DFT results

InSc$_{2}$N$_{3}$ (No. 15), Va$_{\mathrm{Sc}}^{0}$ center (site 1 of 2), 36-atom cell, chemical potentials of the pure elements
functional: TM
remark: doubtful: it includes the strain energy of another functional's geometry
formation energy E$_{f}$: 9.34 eV

MoW$_{2}$S$_{4}$Te$_{2}$ (No. 8), free-standing 2D crystal, 1L nanosheet
functional: rev-vdW-DF2
remark: doubtful
E$_{vac}$ − E$_{CBM}$: 3.47 eV

(11$\bar{2}$0) SnY$_{2}$C surface (No. 166), 7.2 Å thin film
functional: PBEsol
remark: doubtful
density of states N(E) averaged over approximately E$_{F}$ ± 0.2 eV: 0.405 states/eV per atom

tetragonal SmAu₂Si₂(100) (I4/mmm, No. 139), 6.4 Å film
functional: PBEsol
density of states N(E) averaged over approximately E$_{F}$ ± 0.2 eV: 2.195 states/eV per atom
DOS spin polarization near E$_{F}$: 78.38 %
largest atomic spin magnetic moment: 5.713 μB

1T-TiSe$_{2}$ (No. 164), Sc$_{\mathrm{Ti}}$ center, substitution level 1/9
functional: PET-OMat-S (machine-learned potential)
remark: doubtful: it includes the strain energy of another functional's geometry
energy of substitution: -0.58 eV

CsMoTeO6 (P312)
functional: PBEsol
average volume per atom: 18.0 Å^3/atom

Zr6NO (R-3), neutral N vacancy, 32-atom cell, from the pure elements
functional: PBEsol
formation energy E$_{f}$: 4.12 eV

LiLa2FeO6 (R-3), Ru substituting for Fe, 1 in 4
functional: HSE06
remark: not the ground state
theoretical maximum gap around the Fermi energy: 2.361 eV
theoretical gap between the highest occupied and lowest unoccupied levels: 2.361 eV
total spin moment per cell: 12 μB
largest atomic spin magnetic moment: 2.724 μB

HfTaC2 (P4/nmm), (100) surface, 4.8 Å film
functional: r2SCAN
work function Φ: 3.74 eV

triclinic Mg₄TeSeS₁₀ (P1̄)
functional: revTPSS
remark: doubtful: it includes the strain energy of another functional's geometry
E$_{f}$: -0.56 eV atom⁻¹

MnGa2S3Te (P1)
functional: r2SCAN+rVV10
largest atomic spin magnetic moment: 4.358 μB

LaOAt (P4/nmm), sheet, 2 layers
functional: LAK
E$_{vac}$ − E$_{CBM}$: 2.53 eV

ZnLa$_{2}$Ca (No. 99), Va$_{\mathrm{La}}^{0}$ center (13-fold site), simulation box of 32 atoms
functional: TASK
density of states N(E) averaged over approximately E$_{F}$ ± 0.4 eV: 0.964 states/eV per atom

Zn$_{6}$Y$_{2}$Ge$_{3}$ (No. 189)
functional: vdW-DF-cx
density of states N(E) averaged over approximately E$_{F}$ ± 0.4 eV: 0.176 states/eV per atom

Zr7C2N5 (P-1)
functional: r2SCAN+D3(BJ)-ATM
density of states N(E) averaged over approximately E$_{F}$ ± 0.4 eV: 0.287 states/eV per atom

CaZn2AlSi (Imm2)
functional: PET-OMat-S (machine-learned potential)
remark: without LO-TO splitting
maximum zone-center phonon frequency (no LO-TO splitting): 352 cm⁻¹

Y6In3O2 (I4/mmm), (101) surface, 4.6 Å film
functional: MS1
work function Φ: 2.62 eV

(100) Al$_{2}$AgZr$_{2}$ surface (No. 127), 16.6 Å thin film
functional: HISS
remark: doubtful: it includes the strain energy of another functional's geometry
surface energy σ: 1.99 J/m²

Zr6FeSb2 (P31m), Ta substituting for Zr (14-fold site), 1 in 18
functional: LDA
remark: doubtful: it includes the strain energy of another functional's geometry
energy of substitution: 0.45 eV

(11$\bar{2}$0) NiPtF$_{2}$ surface (No. 166), 8.4 Å thin film
functional: optB86b-vdW
remark: doubtful: a missing or small moment may come from starting with too little spin, or none
density of states N(E) averaged over approximately E$_{F}$ ± 0.2 eV: 0.929 states/eV per atom
DOS spin polarization near E$_{F}$: -20.70 %

(110) GaNiCoHf surface (No. 216), 6.3 Å thin film
functional: PBEsol
net magnetization: 0.00 Bohr magnetons per atom

AgAuMg$_{2}$ (No. 225)
functional: vdW-DF-cx
remark: doubtful: it includes the strain energy of another functional's geometry
E$_{f}$: -0.44 eV atom⁻¹

BaAu3Si (C2/m), neutral Ba-on-Au antisite (8-fold site), 30-atom cell, from the pure elements
functional: HSE06
remark: doubtful: it includes the strain energy of another functional's geometry
formation energy E$_{f}$: 1.15 eV

ZnAg$_{2}$GeS$_{4}$ (No. 31)
functional: r2SCAN+SOC
electron band mass: 0.19 m_0

SnSi$_{2}$As$_{4}$ (No. 111), Va$_{\mathrm{As}}^{0}$ center, simulation box of 28 atoms
functional: r2SCAN+D3(BJ)-ATM
theoretical gap between the highest occupied and lowest unoccupied levels: 0.000 eV

MnIn$_{2}$AlZn$_{2}$S$_{8}$ (No. 12)
functional: BLYP
remark: doubtful: it includes the strain energy of another functional's geometry
E$_{f}$: -0.68 eV atom⁻¹

BiTlNaRb, (11$\bar{2}$0)-oriented film, thickness: approx. 11 Å, indexing: ordered cell, substitution: In for outermost Na
functional: r2SCAN
valence band maximum below the vacuum level: 3.55 eV

(100) AlPd$_{7}$Ge$_{2}$ surface (No. 139), 4.0 Å thin film
functional: HSE06
theoretical electronic band gap: 0.00 eV

(001) SnTi$_{2}$ surface (No. 63), 6.6 Å thin film
functional: PBEsol
work function Φ: 4.23 eV

Ti3Rh4Au (R-3m), neutral Rh vacancy (14-fold site), 32-atom cell
functional: r2SCAN
mean radial shift ⟨Δr⟩ of the defect's first neighbours (negative if inward): -0.038 Å
largest displacement of a host atom: 0.137 Å

(10$\bar{1}$0) Mn$_{2}$Hf surface (No. 194), 8.4 Å thin film
functional: r2SCAN
remark: doubtful
work function Φ: 3.85 eV

Ti2WCu (P4/mmm), neutral Cu vacancy, 32-atom cell
functional: r2SCAN+D3(BJ)-ATM
density of states N(E) averaged over approximately E$_{F}$ ± 0.4 eV: 0.935 states/eV per atom